Computed values

Crystal, Symmetry, Functional, Mean Bader charge on yttrium atoms [e], Mean Bader charge on magnesium atoms [e], Mean Bader charge on gallium atoms [e]
Y₃Mg₂Ga, "P3̄m1, No. 164", r²SCAN, 1.18, -0.64, -2.26